Relaxed structures from a DFT study of the aqueous cleavage of the Y-O bond of Y(OH)2(H2O)-OSi(OH)3 (a cluster model of a silicate of Y) by H3PO4; 3 further explicit waters

They can include metastable forms and fragments. Learned potentials proposed many of the starting structures.

An intermediate (16 H, 14 O, 1 P, 1 Si and 1 Y atoms, singlet), relaxed in B3LYP-D4 in a continuum of water:
33
pbc="F F F"
O -2.182 1.284 -3.678
Si -1.944 0.536 -2.223
O -3.011 1.218 -1.181
O -2.363 -1.055 -2.513
O -0.439 0.539 -1.709
Y 1.018 0.355 -0.119
O 1.722 2.647 -0.223
O 2.459 0.025 1.753
O 3.036 0.297 -1.429
O -0.577 -0.91 1.235
P -1.325 0.407 1.906
O -2.728 0.484 1.349
O -1.235 0.257 3.407
O -0.362 1.475 1.342
O 1.313 -0.05 4.154
O 1.268 -1.966 -0.715
O -1.377 -2.683 -0.567
H -2.113 2.25 -3.699
H -2.913 0.962 -0.217
H -3.274 -1.232 -2.791
H 2.653 2.899 -0.329
H 3.139 -0.665 1.721
H 3.081 -0.3 -2.194
H 3.469 1.119 -1.71
H 2.064 -0.006 2.674
H -1.82 -2.199 -1.308
H 1.562 0.711 4.7
H 0.387 -2.411 -0.756
H -1.106 -1.573 0.717
H 1.718 -2.176 -1.548
H 0.346 0.086 3.934
H -1.833 -3.532 -0.471
H 1.373 3.209 0.488

An intermediate (16 H, 14 O, 1 P, 1 Si and 1 Y atoms, singlet), relaxed in B3LYP-D4 in a continuum of water:
33
pbc="F F F"
O -0.151 2.952 -1.489
Si 1.179 2.36 -0.7
O 1.145 2.906 0.861
O 2.503 3.047 -1.41
O 1.288 0.77 -0.797
Y 0.299 -1.129 -0.473
O -1.429 -0.271 -1.965
O 1.11 -1.634 -2.714
O -1.177 -3.053 -0.629
O -3.43 0.799 1.692
P -1.97 1.056 1.028
O -2.284 1.669 -0.33
O -1.301 -0.321 0.878
O -1.177 1.961 1.962
O 1.849 -2.994 -0.358
O 1.328 -1.197 1.68
O 0.619 0.654 3.463
H -0.997 2.579 -1.135
H 0.324 2.633 1.344
H 2.572 4.013 -1.386
H -1.115 0.089 -2.808
H 0.903 -2.503 -3.093
H -2.092 -2.916 -0.921
H -0.882 -3.871 -1.06
H 0.894 -0.992 -3.409
H -0.095 1.145 2.969
H 1.858 -3.532 0.45
H 2.291 -1.295 1.733
H -3.384 0.451 2.597
H 1.076 -0.511 2.364
H 1.916 -3.623 -1.094
H 0.178 0.263 4.232
H -1.847 0.495 -1.481

The products' complex (16 H, 14 O, 1 P, 1 Si and 1 Y atoms, singlet), relaxed in B3LYP-D4 in a continuum of water:
33
pbc="F F F"
O 4.925 -0.945 0.695
Si 3.412 -0.718 0.112
O 3.177 -1.892 -0.971
O 3.299 0.8 -0.558
O 2.293 -0.724 1.299
Y -0.963 0.75 -0.078
O 0.584 1.387 1.634
O -2.872 0.128 1.119
O 0.829 1.598 -1.376
O -1.194 -0.959 -1.562
P -0.475 -2.094 -0.755
O -1.437 -3.226 -0.406
O 0.772 -2.603 -1.476
O -0.076 -1.282 0.548
O -3.498 -2.422 0.999
O -2.255 1.667 -1.875
O -1.63 2.964 0.658
H 5.327 -0.252 1.239
H 2.212 -2.165 -1.182
H 3.95 1.047 -1.234
H 0.931 2.292 1.622
H -3.677 0.666 1.096
H 1.746 1.339 -1.103
H 0.78 1.449 -2.332
H -3.158 -0.839 1.106
H -1.511 3.196 1.593
H -3.444 -2.848 1.867
H -2.889 2.393 -1.764
H 1.367 -1.061 1.025
H -2.677 1.026 -2.469
H -2.71 -2.775 0.474
H -2.5 3.315 0.409
H 1.367 0.787 1.646

The reactants' complex (16 H, 14 O, 1 P, 1 Si and 1 Y atoms, singlet), relaxed in B3LYP-D4 in a continuum of water:
33
pbc="F F F"
O 0.546 2.904 1.013
Si 1.69 1.713 1.106
O 1.618 1.042 2.617
O 3.164 2.454 0.983
O 1.549 0.626 -0.054
Y 0.269 -0.799 -1.065
O -0.35 -2.046 -3.055
O 0.364 -1.845 1.072
O 2.135 -2.301 -1.288
O -2.972 1.016 3.34
P -2.086 0.459 2.087
O -2.977 -0.6 1.46
O -0.795 -0.123 2.675
O -1.822 1.648 1.158
O -1.917 -1.66 -0.669
O -1.175 1.083 -1.335
O 1.34 0.222 -2.979
H -0.374 2.537 1.111
H 0.732 0.617 2.771
H 3.376 3.132 1.641
H 0.324 -2.26 -3.721
H -0.09 -1.241 1.743
H 2.818 -2.24 -0.6
H 2.615 -2.301 -2.132
H -0.081 -2.703 1.142
H 0.851 0.323 -3.812
H -2.542 -1.526 -1.397
H -0.721 1.871 -1.671
H -2.515 1.708 3.846
H -1.495 1.332 -0.412
H -2.363 -1.269 0.155
H 1.746 1.086 -2.804
H -0.863 -2.86 -2.929
